Formula  Space group  System  Functional  Remark  Result
MgRh2BiO6  No. 146  -  r2SCAN+rVV10  -  D(E) averaged from about 0.4 eV below to about 0.4 eV above EF 0.272 states/eV per atom
InBiO4  No. 13  neutral v_O center (next to 2 Bi and 1 In), 24-atom supercell, elemental reference states  DFT-HSE06  -  formation enthalpy 1.71 eV
ScTi3In3  No. 176  -  DFT-HSE06  doubtful: it includes the strain energy of another functional's geometry  E_f -0.21 eV/atom
Fr2PoCl4Br2  No. 139  neutral v_Po center, supercell of 36 atoms  DFT-r2SCAN  -  mean outward displacement of first-shell atoms from the defect site -0.266 Å; greatest distance moved by any host atom 1.576 Å
Mo2S3Te  P2/m  neutral Te interstitial, 24-atom cell, from the pure elements  r2SCAN+D3(BJ)  doubtful: the cell, or its vacuum, may be too small for this result  formation enthalpy 2.44 eV
ordered Ta0.2Nb0.8Ru  No. 83  -  DFT-r2SCAN  -  D(E) averaged from about 0.2 eV below to about 0.2 eV above EF 0.721 states/eV per atom
barium hydride nitride (Ba2NH)  No. 164  (11-20) facet, 3.9 Å slab  DFT-PBEsol  -  CBM depth below vacuum 1.00 eV
Fe3PtNi4  No. 166  neutral Fe_Pt center, supercell of 32 atoms  DFT-PBEsol  -  D(E) averaged from about 0.4 eV below to about 0.4 eV above EF 1.077 states/eV per atom; DOS spin polarization near EF -51.00 %; total magnetic moment per cell 45.12 Bohr magnetons; largest local magnetic moment (spin contribution) 2.651 Bohr magnetons
CuN3C3H4Cl  No. 2  neutral Cu_C center (site 1 of 3), supercell of 24 atoms  rVV10  doubtful: the result may have an error that comes from the set-up or the analysis  mean outward displacement of first-shell atoms from the defect site 0.712 Å
strontium iron niobate (Sr2FeNbO6)  No. 14  (010) facet, 5.6 Å slab  DFT-HSE06  not the ground state  net magnetic moment μ 0.50 μB/atom
Sc3RuPt2  No. 164  -  optB86b-vdW  doubtful: it includes the strain energy of another functional's geometry  E_f -1.05 eV/atom
Pt3SeS5  No. 8  two-dimensional structure, 2-layer-thick film  N12-SX  -  computed Eg (direct) 2.018 eV
scandium oxide bromide (ScOBr)  No. 59  -  r2SCAN+D3(BJ)  doubtful  direction-averaged hole mass mh (harmonic mean) 1.593 m_0
FrK2F3  No. 164  -  HSE12s  -  computed maximum gap around the Fermi energy 7.552 eV; computed E_LUMO − E_HOMO 7.552 eV; arithmetic mean of the Voigt and Reuss shear moduli 15.27 GPa; Young's modulus E in the Hill approximation 39.41 GPa; c11 51.88 GPa; c12 21.31 GPa
Zn3GaO4  No. 121  Co_Ga center, substituted fraction x = 1/4  r2SCAN+rVV10  -  substitution energy 0.38 eV
In2GaAs2Sb  No. 1  Zn_Ga center (next to 3 As and 1 Sb), substituted fraction x = 1/6  r2SCAN+rVV10+SOC  doubtful: it includes the strain energy of another functional's geometry  substitution energy 0.42 eV
ordered Cs0.5Rb0.5LiMoO4  No. 143  -  DFT-HSE06  -  V/N 19.1 Å³/atom
AgCuNiSn  No. 40  (010) facet, 13.4 Å slab  vdW-DF-cx  -  D(E) averaged from about 0.2 eV below to about 0.2 eV above EF 0.503 states/eV per atom
Ca3Zn2Ga  No. 123  (110) facet, 7.6 Å slab  N12  -  computed VBM–CBM gap 0.00 eV
LaPdAg2In4  No. 166  (10-10) facet, 5.4 Å slab  AM05  -  D(E) averaged from about 0.2 eV below to about 0.2 eV above EF 0.566 states/eV per atom
La3Pd3PtGa4  Imm2  -  PET-MAD-S 1.6 (machine-learned potential)  -  bulk modulus 78 GPa
ordered Ba0.8Sr0.2Au  No. 123  -  r2SCAN+rVV10  -  D(E) averaged from about 0.2 eV below to about 0.2 eV above EF 0.740 states/eV per atom
In3Se2S2  C2/m  (110) surface, 14.8 Å film  DFT-r2SCAN  -  computed VBM–CBM gap 0.50 eV
CuSiAsS  R3m  (11-20) surface, 7.5 Å film  DFT-r2SCAN  -  valence band maximum below the vacuum level 5.35 eV